First-principles data

## the aqueous cleavage of the Si-O bond of Si(OH)2F-OSiH3 (a cluster model of SiO2) by F⁻, 1 further explicit water, etchant at 1 mol/L, associative path
r2SCAN-D4/SMD//B3LYP-D4 results
remark: this method missed its lab check; the change with temperature is unreliable; with so few waters the barrier may be far off
per-bond log10 TST rate (rate in s⁻¹) for 1 M etchant at T = 80 °C: 4.7

## aqueous cleavage of the Si-N bond of SiCl(OH)2-NHSiH3 (a cluster model of nitride with leftover Cl) by H2F3⁻, 3 added explicit waters, c(etchant) = 1 mol/L, along the associative path
PBE0-D3(BJ)/SMD//B3LYP-D4 results
remark: this method missed its lab check; the change with temperature is unreliable; ωB97M-V's Si-N barriers are far below those from measured etch rates
per-bond log10 TST rate (rate in s⁻¹) for 1 M etchant at T = 80 °C: 5.5

## rupture of the Si–N linkage of Si(NHSiH3)(NH2)2–NH2 (a molecular model of silicon nitride) by H3PO4 and H3O⁺ acting together in water, 3 extra explicit H2O, [preassociated etchant] = 1 M, associative mechanism
LC-ωPBE-D3(BJ)/SMD//B3LYP-D4 results
remark: this method missed its lab check; the change with temperature is unreliable; ωB97M-V's Si-N barriers are far below those from measured etch rates
log10 k (Eyring, per bond, k in s⁻¹, 80 °C, 1 M preassociated etchant): 6.5
log10 k (Eyring, per bond, k in s⁻¹, 160 °C, 1 M preassociated etchant): 7.9

## Si-N bond-breaking reaction in wet etching of silicon nitride by aqueous F⁻ (cluster model Si(OH)3-NHSiH3), 4 added explicit waters, c(etchant) = 1 mol/L, along the associative path
r2SCAN-D4/SMD//B3LYP-D4 results
remark: this method missed its lab check; the change with temperature is unreliable; ωB97M-V's Si-N barriers are far below those from measured etch rates
per-bond log10 TST rate (rate in s⁻¹) for 1 M etchant at T = 80 °C: 4.7